Calculated properties

Q: What does ωB97M-V//r2SCAN+rVV10 give for the etch step (*Si)SiH2F → *SiF + SiH2(g) (SiH2 leaving) on Si(111) with one H on each top Si atom (surface unit cell of 1.15 nm²) (remark: r2SCAN+rVV10 missed its lab check on barriers; the products lie above the transition state; the saddle covers only part of the step)?
A: The activation barrier is 2.46 eV.

Task: estimate the rev-vdW-DF2//r2SCAN+rVV10 result for the reaction O-H* + Si(nPr)(OMe)3 → O-Si(nPr)(OMe)2* + MeOH (Si(nPr)(OMe)3 = trimethoxy(propyl)silane) on a-SiO2 slab with 4.1 surface OH per nm² (1.45 nm² surface unit cell) (remark: r2SCAN+rVV10 missed its lab check on barriers; one patch of a glass that a learned potential made; the slab has a lower form).
Answer: activation barrier (from the adsorbed state) 1.32 eV and transition-state energy (relative to the separated reactants) -0.04 eV